Simulation summary

| Compound | Symmetry | Case | Theory | Remark | Result |
|---|---|---|---|---|---|
| strontium metagermanate | P-1 | oxygen self-interstitial | r2SCAN with HSE06 band edges | - | number of singly occupied orbitals in the +1 charge state 1; number of singly occupied orbitals in the 0 charge state 0.00; number of singly occupied orbitals in the -2 charge state 0.00 |
| Al2MoO6 | P42/mnm | hydrogen interstitial | r2SCAN with HSE06 band edges | further charges may be stable | number of singly occupied orbitals in the +1 charge state 0.00; number of singly occupied orbitals in the 0 charge state 1 |
| Ga4As3P | P-43m | arsenic self-interstitial | r2SCAN with HSE06 band edges | - | number of singly occupied orbitals in the +1 charge state 0.00; number of singly occupied orbitals in the 0 charge state 1; number of singly occupied orbitals in the -1 charge state 0.00 |
| calcium difluoride | Fm-3m | substitutional chlorine impurity at the fluorine site | r2SCAN with HSE06 band edges | - | number of singly occupied orbitals in the +2 charge state 0.00; number of singly occupied orbitals in the +1 charge state 1; number of singly occupied orbitals in the 0 charge state 0.00 |
| Sr2CuGaO3S | P4/nmm | missing oxygen atom, crystallographic site 4f, (x, y, z) = (0.75, 0.25, 0.29) | r2SCAN with HSE06 band edges | further charges may be stable | number of singly occupied orbitals in the +2 charge state 0.00; number of singly occupied orbitals in the +1 charge state 1; number of singly occupied orbitals in the 0 charge state 0.00 |
| Sr3P6O6N8 | P-3 | substitutional silicon impurity at the nitrogen site, on the 6g position, fractional coordinates 0.03, 0.33, 0.39 | r2SCAN with HSE06 band edges | - | number of singly occupied orbitals in the +3 charge state 0.00; number of singly occupied orbitals in the +2 charge state 1; number of singly occupied orbitals in the +1 charge state 0.00; number of singly occupied orbitals in the 0 charge state 1; number of singly occupied orbitals in the -1 charge state 0.00 |
| bridgmanite (magnesium metasilicate) | - | missing silicon atom | r2SCAN with HSE06 band edges | - | number of singly occupied orbitals in the -3 charge state 1; number of singly occupied orbitals in the -4 charge state 0.00 |
| CaHfTi2O7 | P-1 | Al on Ti's site, site 2i at 0.37 0.13 0.75 | r2SCAN with HSE06 band edges | - | number of singly occupied orbitals in the +1 charge state 0.00; number of singly occupied orbitals in the 0 charge state 1; number of singly occupied orbitals in the -1 charge state 0.00 |
| maricite-type AgMgVO4 | - | substitutional lithium impurity at the magnesium site | r2SCAN with HSE06 band edges | further charges may be stable | number of singly occupied orbitals in the 0 charge state 1; number of singly occupied orbitals in the -1 charge state 0.00 |
| K3VO3S | P21/m | S vacancy | r2SCAN with HSE06 band edges | further charges may be stable | number of singly occupied orbitals in the +1 charge state 1; number of singly occupied orbitals in the 0 charge state 0.00 |
| Ca4TiN4 | P-1 | substitutional oxygen impurity at the nitrogen site, 2i position, fractional coordinates 0.12, 0.17, 0.57 | r2SCAN with HSE06 band edges | - | number of singly occupied orbitals in the +1 charge state 0.00; number of singly occupied orbitals in the 0 charge state 1 |
| Ba5Sb4 | Cmce | substitutional tellurium impurity at the antimony site, on the 8d position, fractional coordinates 0.2, 0, 0 | r2SCAN+rVV10 with HSE06 band edges | - | number of singly occupied orbitals in the +1 charge state 0.00; number of singly occupied orbitals in the 0 charge state 1; number of singly occupied orbitals in the -1 charge state 0.00 |
| (H3O)LiSO4 | Pna21 | missing hydrogen atom, on the 4a site, fractional coordinates 0.01, 0.18, 0.48 | r2SCAN with HSE06 band edges | further charges may be stable | number of singly occupied orbitals in the 0 charge state 1; number of singly occupied orbitals in the -1 charge state 0.00 |
| chalcopyrite copper aluminium disulphide | I-42d | substitutional manganese impurity at the copper site | r2SCAN with HSE06 band edges | - | number of singly occupied orbitals in the +1 charge state 5; number of singly occupied orbitals in the 0 charge state 4 |
| HfSnO4 | Cmmm | substitutional fluorine impurity at the oxygen site, 4h position, fractional coordinates 0.2, 0, 0.5 | r2SCAN with HSE06 band edges | further charges may be stable | number of singly occupied orbitals in the +1 charge state 0.00; number of singly occupied orbitals in the 0 charge state 1 |
| 2H-gallium monophosphide | - | gallium-on-phosphorus antisite defect | r2SCAN with HSE06 band edges | - | number of singly occupied orbitals in the +1 charge state 1; number of singly occupied orbitals in the 0 charge state 0.00; number of singly occupied orbitals in the -1 charge state 1; number of singly occupied orbitals in the -2 charge state 0.00 |